La2W2C3 (No. 12) by PET-OMat-S (machine-learned potential) → isotropic shear modulus μ (Hill approximation) 77.92 GPa, Young's modulus (Voigt–Reuss–Hill average) 196.6 GPa, ν (Hill average) 0.262, longitudinal acoustic velocity (polycrystalline average) 4.972 km/s, polycrystalline transverse sound velocity 2.825 km/s, Debye temperature ΘD from the average sound velocity 366.8 K
Ti2AuAl (I4/mmm), on the lattice of Hf2AuAl by SCAN+rVV10 → DOS within ~0.2 eV of EF 0.609 states/eV per atom, Fermi-surface average of vF 4.459 10⁵ m/s, spin polarization around the Fermi energy 26.22 %, largest atomic spin magnetic moment 0.749 μ_B
RbTaCl6 (No. 12) by PET-OMat-S (machine-learned potential) (remark: without LO-TO splitting) → highest-frequency Γ mode without LO–TO splitting 362 cm-1
Mo4IrRhNi2 (No. 123) by LDA → average volume per atom 13.4 Å^3/atom
In2AsAl2P5 (No. 119) by PBEsol → ΔEf -0.19 eV/atom
Mg2SnO4 (Cmc21) by MACE-MPA-0 (machine-learned potential) → ΔEf -2.33 eV/atom
InAu2Bi (Pmmn) by r2SCAN → average volume per atom 24.1 Å^3/atom
Zr2TiZn3 (No. 123) by SevenNet-l3i5 (machine-learned potential) (remark: doubtful: it relaxed to a cell whose proportions differ from the given one's by over 8%) → min. optical phonon freq. at Γ (imag. as negative) 95.14 cm-1
Ga2Sn4BiAs (No. 39), (001)-plane biaxial strain: +1.2% by r2SCAN → maximum first-shell bond length around gallium 2.697 angstrom, (001) out-of-plane strain -1.183 %
MgCdTe2 (No. 38) by PBEsol → bulk elastic modulus 21 GPa
AgBiTe2 (No. 166), initial structure: P-3m1 by PET-OMAD-S (machine-learned potential) → ΔEf -0.14 eV/atom
FeCoPt4Ni4 (P4mm) by optB88-vdW → computed VBM–CBM gap 0.00 eV
BaCaMnO4 (No. 107) by HSE06 → lattice constant a 3.797 angstrom, c lattice constant 12.82 angstrom, mass density 5.327 g cm⁻³, mean NN distance 2.072 angstrom, shortest center-to-vertex distance in the Ca coordination polyhedron 2.446 angstrom, maximum first-shell bond length around calcium 2.856 angstrom
ZrICl (No. 2) by rVV10 → ΔEf -1.51 eV/atom
Ag3CuS2 (I41/a), +1.6% biaxial strain in the (001) plane by r2SCAN → (001) out-of-plane strain -1.513 %
Sn (No. 63), (001)-plane biaxial strain: -1.5% by r2SCAN → lattice constant a 4.571 angstrom, cell parameter along the b axis 12.71 angstrom, c lattice constant 15.43 angstrom, mass density 5.277 g cm⁻³, mean NN distance 2.803 angstrom, shortest center-to-vertex distance in the Sn coordination polyhedron 2.795 angstrom [measured: unstrained Sn (white tin (tetragonal), I41/amd): density = 7.31 g/cm³]
Ni2InBi3 (Amm2) by PBEsol → average volume per atom 22.4 Å^3/atom
InGa5B2P8 (No. 160), -1.6% axial strain in the [0001] direction by r2SCAN → lattice constant a 3.754 angstrom, c lattice constant 72.98 angstrom, mass density 4.100 g cm⁻³, mean NN distance 2.218 angstrom, shortest center-to-vertex distance in the B coordination polyhedron 1.941 angstrom, maximum first-shell bond length around boron 1.942 angstrom
KNCO (No. 160) by HSE06 → computed direct band gap 5.990 eV
TiAl5TaRe2 (No. 8) by PET-OMat-S (machine-learned potential) → bulk elastic modulus 149 GPa
MnAlSn (No. 129), AFM ↑↑↓↓ by GAM → computed VBM–CBM gap 0.00 eV
C6H3Cl2NO2 (No. 11), under an applied pressure of 2 GPa by PET-OMat-S+D3(BJ) (machine-learned potential) → min. optical phonon freq. at Γ (imag. as negative) 40.80 cm-1
Ti2NbNi3Cu3Al3 (Imm2), at 15 GPa by vdW-DF-C09 → DOS within ~0.4 eV of EF 0.348 states/eV per atom
Sr4CuAuAs2 (No. 123), P4/mmm ordered phase, 33% dissimilar pairs by PBEsol → computed VBM–CBM gap 0.00 eV